Computed values

Formula  Space group  System  Method  Remark  Result
alpha-Al2O3  R-3c  Ge on Al's site next to N on O's site, charge -1, spin 1/2, about C1 symmetry, nucleus: O with 3 Al at 1.82 to 1.98 Å and 1 Ge at 1.98 Å, 1.98 Å from the atom with the most spin, mean of 2 alike  r2SCAN on HSE06 geometries  this charge is never the stable one  CQ(¹⁷O) 2.16 MHz; net spin within the atom's Voronoi cell 0.103 electrons
OH⁻-mediated Si–N bond breaking in the Si(OH)₃-NH₂ cluster model of silicon nitride in water  -  6 further explicit waters, etchant at 1 mol/L, associative path  LC-ωPBE-D3(BJ)/SMD//B3LYP-D4  this method missed its lab check  ΔGRC relative to isolated reactants (T = 25 °C) -13.5 kJ mol⁻¹; G_rel of the 1st TS (Si–O formation with 2-fold H transfer, 25 °C, separated reactants as reference) 33.2 kJ mol⁻¹; Gibbs free energy of the intermediate (adduct) relative to the separated reactants at 25 °C -11.8 kJ mol⁻¹; ΔG‡(TS2) with respect to the separated reactants for Si–N bond scission at 25 °C -4.5 kJ mol⁻¹; ΔG(separated reactants → product complex) at 25 °C -59.9 kJ mol⁻¹
α-quartz SiO₂  -  (Al_{Si}–S_{O}) defect complex, charge +2, spin 1/2, about C1 symmetry, nucleus: O with 2 Si at 1.59 to 1.64 Å, 3.9 Å from the atom with the most spin  r2SCAN on HSE06 geometries  in a test radical the isotropic part was over 25% off the all-electron value  Fermi contact hyperfine coupling a_iso of ¹⁷O -4.03 MHz; anisotropic ¹⁷O hyperfine coupling constant b (A∥ = a + 2b) -0.84 MHz
Mo monomer on bare GaAs(110)  -  -  HSE06//r2SCAN+rVV10  the same calculation in r2SCAN+rVV10 missed its lab check on barriers; the adatom is metastable, as it's lower once it enters or rearranges the surface; it may sink or react before it hops; it lies within the top layers, so is no ordinary adatom; the saddle lies beneath the surface; assumes that the spin changes freely along the path; functionals disagree on its spin  second-lowest directional hopping barrier for surface diffusion 1.366 eV
rhombohedral Bi2Se3  R-3m  Ti on Bi's site  DD-RSH-CAM  this method missed its lab check on levels  0–0 transition energy for electron capture starting from charge state +1 0.48 eV; E_rel (e⁻ capture at q = +1) 0.32 eV; average phonon energy for electron capture in charge state +1 21 meV; S (Huang–Rhys, lower bound) for e⁻ capture at q = +1 14.8; classical NMP barrier (e⁻ capture, initial charge state +1) 0.02 eV
the aqueous cleavage of the Si-Ge bond of SiH2-Ge on an edge of a ten-atom cage cut from silicon and capped with H, as on a (100) face, with Si elsewhere (a cluster model of SiGe) by OH⁻  -  3 further explicit waters, etchant at 1 mol/L, direct path with no adduct  ωB97M-V/SMD//B3LYP-D4  this method missed its lab check; ωB97M-V's barriers for Ge and SiGe are far above those from measured etch rates  gas-phase electronic contribution to ΔG‡ at 25 °C -82.4 kJ mol⁻¹; solvation part of ΔG_act (continuum model, T = 25 °C) 76.9 kJ mol⁻¹; ZPE correction to the activation free energy at 25 °C 1.9 kJ mol⁻¹; thermal enthalpy contribution to the Gibbs free energy of activation at 25 °C -0.3 kJ mol⁻¹; −TΔS contribution to ΔG‡ at 25 °C 56.2 kJ mol⁻¹
InAlP₂ (indium aluminum phosphide)  #115  Auᵢ defect  HSE06  a lower state may be missing; a charge may not be stable; this method missed its lab check on levels  zero-phonon transition energy for hole capture by the q = 0 defect 1.65 eV; Franck–Condon relaxation energy on hole trapping by the 0 charge state 0.55 eV; average phonon energy ⟨ħω⟩ for hole trapping at a defect of charge 0 21 meV; ΔEb (classical, nonradiative hole capture, q = 0) 0.56 eV; luminescence band maximum for radiative capture of a hole by the defect with charge 0 1.10 eV; luminescence band width at 300 K for capture of a hole by the defect with charge 0 0.41 eV
a bilayer of GaSe-type Ga2SSe (Se-Ga-Ga-S from the bottom) on SnS2 in AbC BccB stacking  -  sites lettered from the bottom, anions in capitals, strained to a common lattice  optB86b-vdW  not checked against measurements  VBM relative to the vacuum level above -6.226 eV; CB edge position vs. top vacuum level -5.583 eV
non-crystalline Ga-Zn oxide of metal composition Ga:Zn = 5:1  -  O atom (neighbours Ga at 1.89 Å (which has 4 O), Ga at 1.91 Å (5 O), Ga at 2.05 Å (5 O); 2.55 Å from the defect) at an O vacancy (charge +2; the missing O was bonded to 3 Ga and 1 Zn; nearest metals Ga at 1.9 Å, Ga at 2.3 Å, Zn at 2.5 Å, Ga at 2.8 Å and Ga at 3.0 Å)  r2SCAN ΔSCF  not checked against measurements; a learned potential made the glass; includes a lasting rearrangement of the glass; without the cell's charged background, about 0.2 eV higher per unit of positive charge  O 1s core-level binding energy shift relative to the O average in the defect-free film 0.55 eV
MgZn3Se4  P-43m  Nb on Zn's site, an ordered alloy, with the pure elements as reservoirs  HSE06  a hybrid suits this metal reservoir poorly; not checked against measurements  formation energy (EF = Eg/2) 1.42 eV; favored charge state for the Fermi level at the gap center 1 e; defect formation energy at the valence band maximum (q = +3) -0.60 eV; defect formation energy at the valence band maximum (q = +2) -0.53 eV; defect formation energy at the valence band maximum (q = +1) 0.10 eV; defect formation energy at the valence band maximum (q = 0) 2.41 eV
pristine (100) face of MgO  -  ordered monolayer of C6H6O (R-OH → RO* + H*, R = phenyl, H* on a surface anion), 3.79 molecules per nm², 2 per cell  rev-vdW-DF2  not checked against measurements; protons moved, so the layer isn't quite the equation's product  SAM formation energy per molecule vs the unfunctionalized surface and gas-phase precursor (negative if exothermic) -1.13 eV; ΔE_rxn per unit area (vs uncoated surface + gas, negative if exothermic) -4.3 eV/nm²
Se at the Σ9 (114)[1-10] symmetric tilt grain boundary in bcc Mo  -  one solute atom per 0.84 nm²  r²SCAN  only its sign was checked against measurements  change in Griffith work of interfacial separation per solute atom (Rice-Wang, negative if embrittling), solute kept at the site where cleavage finds it -2.73 eV; change in work of separation per unit area (solute left in its as-cleaved position) -0.52 J m-2